DFT results

Calculations on tetragonal barium molybdate (ε<sub>biax</sub> = -1.5% in the (001) plane) with PET-OMat-S (machine-learned potential) yield a strain energy of 2.385 meV/atom and a mean biaxial stress (tension positive) of -1.483 GPa. With CHGNet 0.3.0+D3(BJ) (machine-learned potential), we obtain for Sr<sub>2</sub>Ca<sub>2</sub>SiGe (#74) (ε<sub>biax</sub> = -1.5% in the (001) plane) (remark: doubtful: it relaxed to a cell whose proportions differ from the given one's by over 8%) a strain energy of 1.754 meV/atom and a mean biaxial stress (tension positive) of -0.616 GPa. With PET-OMat-S (machine-learned potential), we obtain for CrAl (#227) (biaxially strained by +3% in the (110) plane, cell otherwise fixed) a strain energy of 25.45 meV/atom and a mean biaxial stress (tension positive) of 9.377 GPa. Calculations on SnGeSi<sub>8</sub> (#44) (ε_[001] = +1%, uniaxial) with SCAN+rVV10 yield a strain energy of 0.820 meV/atom and a uniaxial stress (tension positive) of 1.229 GPa. Calculations on V2Cr2C3 (C2/m) (+1% biaxial strain in the (001) plane) with MACE-MPA-0 (machine-learned potential) yield a strain energy of 3.183 meV/atom and a mean biaxial stress (tension positive) of 5.281 GPa. With PBEsol, we obtain for IrCo4 (C2/m) (-2.4% uniaxial strain along [100]) (remark: doubtful) a strain energy of 8.181 meV/atom. Calculations on B2 rhodium aluminide (#221) (ε<sub>biax</sub> = -1.5% in the (001) plane) with MACE-MPA-0 (machine-learned potential) yield a strain energy of 6.211 meV/atom and a mean biaxial stress (tension positive) of -4.890 GPa. With optB86b-vdW, we obtain for Sn<sub>4</sub>SSe<sub>3</sub> (#12) (ε_[001] = -2.4%, uniaxial) a strain energy of 2.721 meV/atom and a uniaxial stress (tension positive) of -1.324 GPa. Calculations on C<sub>10</sub>H<sub>12</sub>N<sub>2</sub>O<sub>8</sub>S<sub>2</sub> (#2) (biaxially strained by +2% in the (001) plane, cell otherwise fixed) with rVV10 yield a strain energy of 0.887 meV/atom and a mean biaxial stress (tension positive) of 0.621 GPa. Calculations on CsVAs<sub>2</sub>O<sub>7</sub> (#5) (biaxially strained by +4.5% in the (010) plane, cell otherwise fixed) with PET-OMat-S (machine-learned potential) yield a strain energy of 15.53 meV/atom and a mean biaxial stress (tension positive) of 2.569 GPa. Calculations on NiOF<sub>3</sub> (#12) (ε_[010] = -2.4%, uniaxial) with r2SCAN+rVV10 (remark: doubtful) yield a strain energy of 2.523 meV/atom. With MACE-MPA-0 (machine-learned potential), we obtain for K2OsBr6 (Fm-3m) (+1% uniaxial strain along [111]) a strain energy of 0.142 meV/atom and a uniaxial stress (tension positive) of 0.133 GPa. Calculations on C31H27NO (P1) (+1.2% biaxial strain in the (100) plane) with rVV10 yield a strain energy of 0.155 meV/atom and a mean biaxial stress (tension positive) of 0.200 GPa. With r²SCAN, we obtain for B20 cobalt monosilicide (#198) (ε<sub>biax</sub> = +1.5% in the (110) plane) a strain energy of 6.490 meV/atom and a mean biaxial stress (tension positive) of 6.568 GPa. With rVV10, we obtain for V<sub>2</sub>MoTe<sub>6</sub> (#12) (ε_[100] = -0.75%, uniaxial) a strain energy of 0.135 meV/atom and a uniaxial stress (tension positive) of -0.187 GPa. With MACE-MPA-0 (machine-learned potential), we obtain for V<sub>2</sub>WO<sub>8</sub> (#35) (ε<sub>biax</sub> = -0.5% in the (001) plane) a strain energy of 0.742 meV/atom and a mean biaxial stress (tension positive) of -1.760 GPa.